compound & symmetry & theory & remark & ΔE$_f$ [eV/atom] \\
\hline
tetragonal Y$_2$VAsO$_8$ & I$\bar{4}$, No. 82 & HSE & - & -2.8 \\
trigonal Hf$_4$CN$_3$ & P$\bar{3}$m1, No. 164 & r²SCAN & - & -1.6 \\
rhombohedral LaY$_4$Se$_5$ & R$\bar{3}$m, No. 166 & GGA-PBEsol & - & -1.9 \\
tetragonal BaAgSn & P4/nmm, No. 129 & r²SCAN & - & -0.5 \\
V2NiPt3Si6 & Fmm2 & r²SCAN & - & -0.4 \\
cubic SrCaRuH$_6$ & F$\bar{4}$3m, No. 216 & RPA@r2SCAN & - & -0.6 \\
orthorhombic GdSn$_2$ & Cmcm, No. 63 & MACE-MPA-0 (machine-learned potential) & - & -0.6 \\
orthorhombic BaAlInPo$_4$ & I222, No. 23 & BEEF-vdW & - & -0.6 \\
tetragonal TaCo$_2$Ni & I$\bar{4}$m2, No. 119 & GGA-PBEsol & - & -0.2 \\
La2Sc2Ge2N & I4/mmm & GGA-PBEsol & - & -1.2 \\
YScNi2Zn & Imm2 & SOGGA & doubtful: it includes the strain energy of another functional's geometry & -0.4 \\
tetragonal Rh$_5$Ni$_4$ & I4/mmm, No. 139 & GGA-PBEsol & - & 0.1 \\